Calculated properties

* Sr5Pb3 (I4/mcm), temperature: 300: scattering in proportion to the density of states in r²SCAN with spin-orbit coupling undoped Seebeck coefficient at 300 K (scattering rate proportional to the DOS) -93 μV/K
* Cd$_{2}$SrSb$_{2}$ (#164), temperature: 300: scattering in proportion to the density of states in r²SCAN with spin-orbit coupling undoped Seebeck coefficient at 300 K (scattering rate proportional to the DOS) 43 μV/K